Computed values

Si-site P complexed with H in the vicinity of the interface between SiO2 and basal-plane 4H-SiC, 5.8 Å into the 4H-SiC from interface 1, the Si face, (0001), of 4H-SiC against SiO2
functional: TASK
remark: one site in one model; the passivant doesn't stay bonded at the defect; the same calculation in HSE06 missed its lab check
ε(+2/0) − E_VBM, 4H-SiC: 1.11 eV